Calculated properties

At the DFT-r2SCAN level, HfZr7O16 in I-4m2, #119 shows a magnetic moment of 0.00 μB/atom. According to DFT-r2SCAN, Zn(NH2)Cl in Pna21 has a magnetic moment of 0.00 μB/atom. At the DFT-PBEsol level, ZrTaC2 in R-3m, #166 shows a magnetic moment of 0.00 μB/atom. According to DFT-r2SCAN, Ni6ZrO8 in Fm-3m has a magnetic moment of 0.00 μB/atom. At the DFT-r2SCAN level, BAsO3 in Pna21, #33 shows a magnetic moment of 0.00 μB/atom. At the DFT-r2SCAN level, La4B6O15 in C2/c, #15 shows a magnetic moment of 0.00 μB/atom. At the DFT-r2SCAN level, LiMnAg in P4/nmm, #129 shows a magnetic moment of 0.00 μB/atom. At the r²SCAN+rVV10 level, CuHgZnAlTe4 in I-4, #82 shows a magnetic moment of 0.00 μB/atom. At the DFT-r2SCAN level, Cs5Ag2PO4 in P-42m, #111 shows a magnetic moment of 0.00 μB/atom. According to DFT-r2SCAN, AgAl2 in Fm-3m, #225 has a magnetic moment of 0.00 μB/atom. According to DFT-r2SCAN, V2W3Si3C in P63/mcm, #193 has a magnetic moment of 0.00 μB/atom. At the DFT-r2SCAN level, Ti4B2C2O in P-3m1 shows a magnetic moment of 0.00 μB/atom. At the DFT-HSE06 level, Mg49Ge17Bi6Sb4 in F-43m shows a magnetic moment of 0.00 μB/atom. According to r²SCAN+rVV10, Tl2HgS4 in I-42d has a magnetic moment of 0.00 μB/atom. At the DFT-r2SCAN level, Zr in Fm-3m shows a magnetic moment of 0.00 μB/atom. According to HSEsol, In2SeS in R3m has a magnetic moment of 0.00 μB/atom.